Simulation summary

monoclinic PaAcSr2Sb4 (P2/m)
functional: r2SCAN+rVV10
electron density of states mass: 1.2 m_e
effective density of conduction states at 300 K: 3.3e+19 per cm³
distance to the next conduction band: 0.03 eV
hole mass: 0.42 m_e
hole density of states mass: 0.52 m_e
effective density of valence states at 300 K: 9.5e+18 per cm³